Simulation summary

Sb$_2$TeSe (space group P3m1), Cl on the Se site (site 1 of 3), 1 in 12 by PBE+D3(BJ) (remark: doubtful) => substitution energy 0.14 eV
TaWSe$_4$ (space group P$\bar{6}$m2), P on the Se site (next to 3 W), under +0.5% of biaxial strain in the (0001) plane, 1 in 16 by PBE (remark: doubtful: it includes the strain energy of another functional's geometry) => substitution energy 1.18 eV
SnGeO$_4$ (space group P$\bar{4}$2$_1$m), Ta on the Sn site, 1 in 4 by PBEsol (remark: doubtful) => substitution energy -2.68 eV
SnSi$_7$ (space group P3m1), In on the Si site (site 1 of 7), 1 in 28 by r2SCAN => substitution energy 0.88 eV
8H-ZnS, Br on the S site (site 4 of 4), 1 in 24 by PBEsol => substitution energy 2.05 eV
Zr$_2$CS MAX phase, Sc on the Zr site, 1 in 16 by PET-MAD-S 1.6 (machine-learned potential) => substitution energy -0.24 eV
Tl$_3$Al$_3$Se$_5$Te (space group Cm), Ti on the Al site (site 3 of 3), 1 in 9 by PBE+D3(BJ) => substitution energy 0.72 eV
NiO (space group R$\bar{3}$m), Cu on the Ni site, 1 in 14 by PBE => substitution energy 0.53 eV